Calculated properties

DFT (PBEsol) gives TiNi2Pt2 intermetallic (space group P2/c, monoclinic) ((2,2) superlattice) a magnetization M of 0.16 μB/atom.